Within SCAN+rVV10, SiC2N4 (Pn-3m) is found to have a strong optical absorption onset E_onset at 10 μm⁻¹ of 5.007 eV, a reflectivity R(λ = 589 nm) of 6.541 %, a refractive index at 589 nm of 1.687, an extinction coefficient k at 589 nm of 0.000, a refractive index at 193 nm of 1.609 and an extinction coefficient k at 193 nm of 1.169.